Calculated properties

## monoclinic Al$_2$GaIn$_3$P$_6$ (Cm)
r²SCAN+rVV10 results
energy of formation: -0.49 eV/atom

## ε-VPO5 (Cc), Ge substituting for P, 1 in 4
GGA-PBEsol results
net spin moment of the cell: 1 μB
largest spin moment on one atom: 0.092 μB

## (11$\bar{2}$0) rhombohedral ordered Sc$_{0.4}$In$_{0.6}$N surface (R3m), 7.0 Å thin film
DFT-LDA results
electron affinity: 3.90 eV

## monoclinic AlMo$_2$W$_3$ (Cm)
HISS results
volume: 15.4 Å³/atom

## (100) tetragonal CrV$_7$ surface (I4/mmm), 6.2 Å thin film
GGA-PBEsol results
density of states within about 0.2 eV of the Fermi level: 1.484 states/eV per atom

## hexagonal Al$_3$Ni$_2$Sc (P6$_3$/mmc), neutral Al vacancy (4-fold site), 48 atoms per supercell
r²SCAN+rVV10 results
density of states within about 0.4 eV of the Fermi level: 0.375 states/eV per atom

## (11$\bar{2}$0) hexagonal ScZn$_2$ surface (P6/mmm), 6.4 Å thin film
HSE06 hybrid DFT results
work function: 4.19 eV

## (100) orthorhombic Co$_3$W surface (Pmmn), 6.1 Å thin film
GGA-PBEsol results
work function: 5.12 eV